Simulation summary

According to GGA-PBEsol, O8 Sc1 Si2 Ta1 [I-4] (remark: without LO-TO splitting) has a highest Γ-point phonon frequency of 881 cm⁻¹. At the LDA level, As1 Pd1 Y1 [P63mc] shows a formation energy of -1.24 eV per atom. At the r²SCAN level, C5 Si4 Ti1 [P3m1] shows an atomic volume of 10.9 Å³/atom. At the r²SCAN+D3(BJ)-ATM level, Ba2 Br5 Sb1 Sr2 [Immm] shows a static dielectric constant of 8.2. At the r²SCANh level, Br3 H3 Hf3 S2 Te1 [Cm] (remark: doubtful: it includes the strain energy of another functional's geometry) shows an excess enthalpy over a mechanical mixture of R3m HfSHBr and R3m HfTeHBr of -0.718 meV per atom. According to r²SCAN-L, Mg3 Os1 Sc2 [P4/mmm] has a density of states within about 0.2 eV of the Fermi energy of 0.404 states/eV per atom. According to SCAN, Al3 As2 Sb1 [I-4m2] (-1.5% (001) biaxial strain) has a calculated minimum direct energy gap of 1.546 eV. According to r²SCAN, TiZrGe [Ima2] (on the lattice of TiNbGe) has a dimensionless electron–phonon coupling λel-ph of 0.229 and a mean free path of electrons at room temperature of 9.120 nm.